Calculated properties

[WC] Lu2BiSbO6 (R3): calculated direct gap Eg,dir = 3.087 eV